Q: What does r2SCAN meta-GGA give for a N_{S}-Nb_{Mo} pair in 2H-molybdenum disulfide (P63/mmc) (2H polytype, at the measured lattice, charge 0)?
A: The average partial charge from Bader analysis of 2 molybdenum atoms 2.4 Å away from the defect center is 1.40 e, the Q_S (Bader, single atom at r = 2.4 Å from the defect centre) is -0.67 e, the average partial charge from Bader analysis of 2 sulfur atoms 2.7 Å away from the defect center is -0.70 e, the average partial charge from Bader analysis of 2 sulfur atoms 3.2 Å away from the defect center is -0.70 e, the average partial charge from Bader analysis of 2 molybdenum atoms 3.4 Å away from the defect center is 1.25 e and the average partial charge from Bader analysis of 2 sulfur atoms 3.4 Å away from the defect center is -0.64 e.

Q: What does binary-encounter-Bethe (BEB) theory on G0W0 levels//ωB97X-D3(BJ) give for gaseous CHCl2Br (name: bromodichloromethane) (remark: not checked against measurements)?
A: The electron-impact total ionization cross section (TICS) at 100 eV is 12.5 Å², the electron-impact total ionization cross section (TICS) at 200 eV is 9.57 Å², the electron-impact total ionization cross section (TICS) at 500 eV is 5.45 Å² and the electron-impact total ionization cross section (TICS) at 1000 eV is 3.26 Å².

Q: What does harmonic transition-state theory on r2SCAN+rVV10//rev-vdW-DF2 give for the dissociation of adsorbed MoI4 into adsorbed MoI3 and I on C2H5-precovered Mo(110) (3.6 C2H5 per nm²) (1.12 nm² cell) (remark: the same calculation in rev-vdW-DF2 missed its lab check on clean surfaces' barriers; the barrier may be too high, as the path starts above the reactants' lowest state; the saddle has no imaginary mode on a rigid slab; the layer rearranges into a higher form than its reference, and a lower one may exist; may be too fast, as any rise to the separated fragments isn't counted)?
A: The log10 of the reactive uptake coefficient at 300 °C, excluding site blocking by the layer is 0.0.

Task: estimate the r2SCAN ΔSCF on r2SCAN+rVV10 geometries result for a Cl atom (in ClGa; bonded to Ga, and to Ti of the surface) of reacted GaCl3 (split into ClGa (on Ti) and 2 × Cl (on Ti)) on clean (100)-oriented TiN surface (coverage 0.86 per nm²) (remark: its lab check passed, but had no case like this; other products may be lower).
Answer: Cl 2p3/2 core-level binding energy relative to EF (calibrated against one experimental peak) 198.64 eV